{"compound": "Cd₄Hg₂STe₅", "space_group": "P3m1, #156", "system": "biaxial ε∥ = -1%, (0001) plane", "method": "DFT-r2SCAN", "minimum optical phonon frequency ω_min at the Γ point (imaginary modes negative) [cm⁻¹]": 14.08}
{"compound": "La₃NiAg₂", "space_group": "P4/mmm, #123", "system": "fixed Y₃NiAg₂ cell", "method": "DFT-PBEsol", "minimum optical phonon frequency ω_min at the Γ point (imaginary modes negative) [cm⁻¹]": 42.44}
{"compound": "Cs2TlVSe4", "space_group": "I-42m", "system": "at 0.5 GPa", "method": "DFT-r2SCAN", "minimum optical phonon frequency ω_min at the Γ point (imaginary modes negative) [cm⁻¹]": 31.37, "mean clamped-ion dielectric constant": 5.289, "isotropically averaged refractive index n(λ → ∞)": 2.300}
{"compound": "V₉Ti₂Re", "space_group": "Cmmm, #65", "system": "+3% (010) biaxial strain, out-of-plane dimension fixed", "method": "PET-OMat-S (machine-learned potential)", "minimum optical phonon frequency ω_min at the Γ point (imaginary modes negative) [cm⁻¹]": 115.6}
{"compound": "Mg₅Ti₃", "space_group": "I4/mmm, #139", "method": "DFT-PBEsol", "minimum optical phonon frequency ω_min at the Γ point (imaginary modes negative) [cm⁻¹]": 135.6, "phonon contribution to the basal-plane electrical resistivity at room temperature [μΩ cm]": 50.13, "ρph(300 K) along c [μΩ cm]": 128.3, "e-ph coupling constant": 0.440, "electron MFP at room temperature [nm]": 2.477}
{"compound": "Y₂Ru₂Ga", "space_group": "Immm, #71", "method": "DFT-r2SCAN", "minimum optical phonon frequency ω_min at the Γ point (imaginary modes negative) [cm⁻¹]": 95.33}
{"compound": "alpha-TiPt", "method": "PET-OMat-S (machine-learned potential)", "minimum optical phonon frequency ω_min at the Γ point (imaginary modes negative) [cm⁻¹]": 64.98}
{"compound": "Ta2GeC", "space_group": "P63/mmc", "method": "DFT-HSE06", "minimum optical phonon frequency ω_min at the Γ point (imaginary modes negative) [cm⁻¹]": 79.87}